SCAN+rVV10 predicts that a neutral Cs vacancy in CsGaSe2 (C2) (32-atom cell) has a total magnetic moment per cell of 1.003 μB and a maximum local spin moment of 0.091 μB.
DFT-PBEsol gives a neutral vacancy on the oxygen sublattice (next to 1 Ge and 2 Sn) in HfSn2GeO8 (P-4m2) (supercell size: 24 atoms, reference: pure elements) an E_f of 4.0 eV.
r2SCAN+D3(BJ) gives Mn substituting for Bi (site 2 of 3) in Bi2Te (P-3m1) (1 in 24) (remark: doubtful: the moment doesn't fit the electron count, so bands are partly filled on this k-mesh) a total magnetic moment per cell of 4.447 μB and a maximum local spin moment of 4.552 μB.
HISS+SOC gives the ScAgTe2 (001) surface (P-42_1m) (4.6 Å thin film) a calculated VBM–CBM gap of 2.5 eV.
optPBE-vdW predicts that tin on the aluminum site in La6AlBi (P4/mmm) (substituted fraction x = 1/4) has a density of states within about 0.4 eV of the Fermi energy of 1.295 states/eV per atom.
r2SCAN+SOC gives the WPd12 (001) surface (Im-3) (3.7 Å thin film) a density of states within about 0.2 eV of the Fermi energy of 1.091 states/eV per atom.
DFT-PBEsol predicts that gold on the cobalt site in fct CoPt (substituted fraction x = 1/16) has a density of states within about 0.4 eV of the Fermi energy of 1.145 states/eV per atom, a near-E_F spin polarization of -54.90 %, a total magnetic moment per cell of 34.48 μB and a maximum local spin moment of 1.932 μB.
DFT-PBEsol predicts that Zr3Sc5Fe2Co6 (C2) (remark: doubtful: it relaxed to a cell whose proportions differ from the given one's by over 8%) has a formation energy of -0.3 eV/atom.
DFT-PBEsol predicts that lithium on the silicon site in Si2CN4 (Pc) (substituted fraction x = 1/8) (remark: doubtful: it relaxed to a cell whose proportions differ from the given one's by over 8%) has a total magnetic moment per cell of 1.045 μB and a maximum local spin moment of 0.304 μB.
AM05 predicts that Mo (Im-3m) has a density of states within about 0.4 eV of the Fermi energy of 0.633 states/eV per atom.
DFT-PBEsol gives cadmium on the indium site in ordered In0.25Al0.75As (Pmm2) (substituted fraction x = 1/4) a calculated widest band gap in the vicinity of the Fermi level of 1.071 eV and a calculated energy of the lowest unoccupied state relative to the highest occupied state of 0.000 eV.
DFT-HSE06 gives a neutral rhodium antisite on the silicon site in Ti2Rh5Si (Pbam) (supercell of 32 atoms) a density of states within about 0.4 eV of the Fermi energy of 0.376 states/eV per atom.